tetragonal Pd5Rh (110) in P4/mmm, tetragonal (5.8 Å film) was studied in TASK, where its work function equals 4.60 eV. The (100) surface of AuCu2NiSn2 in C2/m (6.5 Å film) was studied in PBEsol, where its work function equals 4.48 eV. orthorhombic Nb11Ta (001) in Immm, orthorhombic (9.8 Å film) was studied in HSE06, where its work function equals 3.49 eV. A 2D slab of rhombohedral V2CAs2 in R-3m, rhombohedral (1 layer) was studied in LDA, where its work function equals 5.33 eV. Within GAM, trigonal RhLiKF6 (11-20) in P312, trigonal (7.8 Å film) is found to have a work function of 7.00 eV. Within BEEF-vdW, tetragonal AlTi5Sb2 (101) in I4/mcm, tetragonal (4.6 Å film) is found to have a work function of 4.15 eV. The (10-10) surface of Ir7Rh2 in P-31m (8.1 Å film) was studied in LDA, where its work function equals 5.22 eV. Within HSE12s, orthorhombic InZr5 (100) in Cmmm, orthorhombic (8.8 Å film) is found to have a work function of 3.82 eV. The (001) surface of LiO2 in Pa-3 (7.2 Å film) was studied in HISS, where its work function equals 5.80 eV. The (0001) surface of Au6AgSn8 in R-3 (12.5 Å film) was studied in rev-vdW-DF2, where its work function equals 4.27 eV. Within HSE06, orthorhombic MoV2Ge6 (001) in C222, orthorhombic (6.6 Å film) is found to have a work function of 4.16 eV. tetragonal RuCr2V3 (101) in P4/mmm, tetragonal (5.5 Å film) was studied in r²SCAN+rVV10, where its work function equals 4.05 eV. Within v2-sregTM, a slab model of the (110) surface of CuTiZr (about 9 Å thick, with Au for the outermost Cu) is found to have a work function of 4.10 eV. hexagonal CrMoTa2N4 (11-20) in P-6m2, hexagonal (5.7 Å film) was studied in HSE12s (remark: doubtful: this k-mesh is coarse for a metal), where its work function equals 3.58 eV. Within r2SCAN, the (100) surface of FeCoSn4 in I422 (9.5 Å film) (remark: doubtful) is found to have a work function of 4.44 eV. Within HSE06, a (10-10) film of Y3PdAl3Si2 (about 12 Å thick (on the ordered crystal's own axes), with Lu for the outermost Y) is found to have a work function of 3.16 eV. orthorhombic SnGa2Ca (001) in Pnma, orthorhombic (11.3 Å film) was studied in r2SCAN, where its work function equals 4.18 eV. Within r2SCAN, the (110) surface of Ti5MoZn4 in P4/mmm (8.9 Å film) is found to have a work function of 4.47 eV. Within HSE06, orthorhombic Sc5As4Se (010) in Immm, orthorhombic (10.8 Å film) is found to have a work function of 3.63 eV. orthorhombic NiNb5 (010) in Cmmm, orthorhombic (13.2 Å film) was studied in r²SCAN+rVV10, where its work function equals 4.66 eV. Within PBEsol+SOC, tetragonal Al4Co3Mn (110) in P4/mmm, tetragonal (4.0 Å film) is found to have a work function of 4.72 eV. orthorhombic Mo3W2Ta3 (010) in Immm, orthorhombic (4.5 Å film) was studied in PBEsol, where its work function equals 4.62 eV. Within MGGAC, tetragonal VTaGe (100) in P4/nmm, tetragonal (8.9 Å film) is found to have a work function of 4.39 eV. orthorhombic SnAu (100) in Pnma, orthorhombic (8.7 Å film) was studied in PBEsol (remark: doubtful), where its work function equals 4.32 eV. The (10-10) surface of TaAgS2 in P63/mmc (8.5 Å film) was studied in PBEsol, where its work function equals 4.33 eV. Within LDA, hexagonal Ti (10-11) in P6/mmm, hexagonal (20.5 Å film) is found to have a work function of 3.90 eV. In experiments on Ti (P63/mmc), the work function is 4.3 eV (approximate value). Within HISS, a (110) film of RhCo (about 9 Å thick ({100} on the underlying cubic axes), with Al for the outermost Co) (remark: doubtful) is found to have a work function of 4.92 eV. A 2D slab of monoclinic SnTiSSe3 in Pm, monoclinic (1 layer) was studied in r²SCAN+D3(BJ), where its work function equals 5.99 eV. Within r2SCAN, tetragonal Cu7Ag2 (110) in I4/mmm, tetragonal (5.8 Å film) is found to have a work function of 4.58 eV. A slab model of the (10-10) surface of Al2In3Ti3 (about 13 Å thick (on the ordered crystal's own axes), with Rh for the outermost Al) was studied in HSE06, where its work function equals 4.19 eV. Within HSE06, the (10-11) surface of Ti2Pt3Zn2 in R-3m (11.2 Å film) is found to have a work function of 3.22 eV. Within LDA, a slab model of the (10-10) surface of TlYMg (about 13 Å thick) is found to have a work function of 3.61 eV.